When LiCeO₂ (P2₁/c) (evaluated at temperature T = 300 K) is calculated with r²SCAN+U, the intragrain lattice thermal conductivity along a for a grain size of 100 nm is 2.2 W/m·K, the phonon thermal conductivity in the b direction inside one 100 nm grain is 1.9 W/m·K and the lattice thermal conductivity κ_L of an individual 100 nm crystallite along the c axis is 2.1 W/m·K.